DFT results

| Formula | Symmetry | System | Method | Result |
|---|---|---|---|---|
| BiTaTi4 | No. 2 | - | r2SCAN meta-GGA | nearest neighbours (Ti–Ta) 2.69 Å; nearest neighbours (Ti–Ti) 2.70 Å; nearest neighbours (Ti–Bi) 2.88 Å |
| BaGeTeO6 | P312 | - | r2SCAN meta-GGA | hole mass (in the ab plane) 4.3 m_e; hole mass (along c) 4.4 m_e |
| MnCaRb2F6 | No. 225 | - | r2SCAN+U shifted to the HSE06 gap | refractive index at long wavelengths 1.47; electronic permittivity 2.16; refractive index at 589 nm 1.48; Abbe number 91; onset of direct absorption at 1 per μm 7.85 eV; theoretical onset above band gap 2.61 eV |
| Pb3I4Br2 | No. 166 | - | r2SCAN+rVV10 | band centre from the valence band top (filled shells, Br 4p) -2.12 eV |
| rubidium zinc phosphate | No. 4 | - | r2SCAN meta-GGA | mean Bader charge (Rb) 0.89 e; mean Bader charge (Zn) 1.39 e; mean Bader charge (P) 3.87 e; mean Bader charge (O) -1.54 e |
| TiPd6Al | P4/mmm | - | r2SCAN meta-GGA | nearest neighbours (Pd–Al) 2.74 Å; nearest neighbours (Pd–Pd) 2.74 Å; nearest neighbours (Ti–Pd) 2.74 Å |
| CuIrS2 | P21/m | - | r2SCAN meta-GGA | bulk over shear modulus 3.22; longitudinal sound speed 4.56 km/s; transverse sound speed 2.14 km/s; mean sound speed 2.41 km/s; Debye temperature 272 K; minimum lattice thermal conductivity 0.71 W/(m K) |
| C22H20N2O3 | No. 1 | - | r2SCAN+rVV10 shifted to the HSE06 gap | refractive index at long wavelengths 1.74; electronic permittivity 3.04; refractive index at 589 nm 1.78; birefringence at long wavelengths 0.100; birefringence at 589 nm 0.105; Abbe number 25 |
| Ga5Cu3Ca2 | No. 115 | - | r2SCAN meta-GGA | mean Bader charge (Ca) 1.41 e; mean Bader charge (Cu) -0.44 e; mean Bader charge (Ga) -0.30 e |
| ruthenium diboride | No. 59 | - | r2SCAN meta-GGA | absorption of a small sphere in water (400 to 700 nm) 13 μm²/μm³; absorption of a small sphere in water (700 to 1350 nm) 4.6 μm²/μm³ |
| YLaLi2Se4 | No. 10 | - | HSE06 hybrid DFT | theoretical least direct gap 2.40 eV; theoretical band gap with spin-orbit coupling 2.30 eV |
| Y6P3Se2S | No. 12 | - | r2SCAN meta-GGA | plasma frequency 4.36 eV; rms Fermi velocity 7.21 ×10⁵ m/s; resistivity times mean free path 19.5 ×10⁻¹⁶ Ω m²; lowest plasma frequency 3.78 eV; highest plasma frequency 4.74 eV; resistivity times mean free path along best axis 17.1 ×10⁻¹⁶ Ω m² |
| Na7O2I3 | No. 65 | - | r2SCAN+rVV10 | energy above hull 24 meV/atom; cohesive energy 2.93 eV/atom; density 3.41 g/cm³; formation energy with spin-orbit coupling -1.425 eV/atom |
| WTaSe4 | No. 187 | - | r2SCAN+rVV10 | states at the Fermi level 0.26 per eV per atom |
| FeCsSbF6 | No. 1 | - | r2SCAN+U shifted to the HSE06 gap | refractive index at long wavelengths 1.57; electronic permittivity 2.46; refractive index at 589 nm 1.59; birefringence at long wavelengths 0.062; birefringence at 589 nm 0.068; Abbe number 38 |
| EuCs4Cl6 | No. 167 | - | r2SCAN+rVV10 | nearest neighbours (Eu–Cl) 2.86 Å; nearest neighbours (Cs–Cl) 3.41 Å |
| Al2Ru3Sc2 | No. 12 | - | r2SCAN meta-GGA | formation energy -0.61 eV per atom |
| Zr2NiLaN4 | No. 63 | - | r2SCAN meta-GGA | formation energy -1.50 eV per atom |
| Sc2MgAu6 | C2/m | - | r2SCAN meta-GGA | absorption of a small sphere in water (400 to 700 nm) 17 μm²/μm³; absorption of a small sphere in water (700 to 1350 nm) 7.9 μm²/μm³ |
| rubidium hexafluorozirconate | No. 164 | - | r2SCAN meta-GGA | mean Bader basin volume (Rb) 24.8 Å³; mean Bader basin volume (Zr) 9.8 Å³; mean Bader basin volume (F) 15.9 Å³ |
| TcPdO5 | No. 1 | - | r2SCAN+rVV10 | electron mass within layers 1.2 m_e; electron density of states mass 6.1 m_e; effective density of conduction states at 300 K 3.8e+20 per cm³; distance to the next conduction band of its spin 0.91 eV; distance to the conduction bottom of the other spin 0.03 eV; hole mass 2.9 m_e |
| SnAg | No. 194 | 119Sn Mössbauer spectrum | r2SCAN meta-GGA | isomer shift against CaSnO3 or SnO2 (Sn) 2.44 mm/s; quadrupole splitting (Sn) -0.37 mm/s; field gradient Vzz (Sn) 4.45 ×10²¹ V/m²; field gradient's asymmetry (Sn) 0.00 |
| PdNb8Ge2Sb4 | No. 121 | - | r2SCAN meta-GGA | electrons per atom (filled shells, Ge 4p) 2.8; band centre from the Fermi level (filled shells, Ge 4p) -4.50 eV; electrons per atom (filled shells, Sb 5s) 1.4; band centre from the Fermi level (filled shells, Sb 5s) -10.70 eV; electrons per atom (filled shells, Sb 5p) 3.4; band centre from the Fermi level (filled shells, Sb 5p) -4.14 eV |
| Sr2Au2In | P4/mbm | - | r2SCAN meta-GGA | unscreened plasma energy of free electrons 4.48 eV; least unscreened plasma energy over polarisations 4.16 eV; lowest plasmon 9.14 eV; plasmonic quality −ε1/ε2 at 633 nm 0.28; sunlight absorbed by an opaque piece 37 %; daylight through a 10 nm film 36 % |